a mean-field microkinetic model on optB88-vdW//rev-vdW-DF2 (worse than guessing on published processes) gives thermal ALD of Rh on Rh(111) from Rh(Me-amd)(CO)2, then SiH4 (doses: 10 Pa for 2 s then 100 Pa for 10 s, with 5 s purges, Me-amd: N,N'-dimethylacetamidinate) (remark: this model missed its lab check; the model has no sink for the precursor's carbon, so any that stays limits growth; no growth of Rh, with solid Si favoured; that may be false, as this functional puts deposition too far uphill) a net growth per cycle of rhodium at a deposition temperature of 100 °C of 0.0090 atoms/nm² and a net growth per cycle of rhodium at a deposition temperature of 200 °C of 0.025 atoms/nm².
a mean-field microkinetic model on optB88-vdW//rev-vdW-DF2 (worse than guessing on published processes) predicts that thermal ALD of RhSi on Si-terminated MnP-type RhSi(011) (axes b < a < c) from Rh(CH2CHCH2)(CO)2, then SiHCl3, then H2 (doses: 10 Pa for 2 s then 100 Pa for 10 s then 100 Pa for 10 s, with 5 s purges) (remark: this model missed its lab check; growth from the precursor alone may be false; the model has no sink for the precursor's carbon, so any that stays limits growth; self-limited growth, off the film's composition) has a net growth per cycle of rhodium at a deposition temperature of 200 °C of 2.9 atoms/nm², a net growth per cycle of silicon at a deposition temperature of 200 °C of 0.12 atoms/nm², a net growth per cycle of rhodium at a deposition temperature of 300 °C of 9.7 atoms/nm² and a net growth per cycle of silicon at a deposition temperature of 300 °C of 0.92 atoms/nm².